First-principles data

Within r2SCAN with HSE06 band edges, Ca_Na in Na2MgSi5O12 pyroxene (Wyckoff position 2f (0.5, 0.46, 0.25), growth conditions most favorable for the defect) (remark: further charges may be stable) is found to have an E_form at the VBM (q = +1) of -3.61 eV and an E_form at the VBM (q = -1) of 8.33 eV.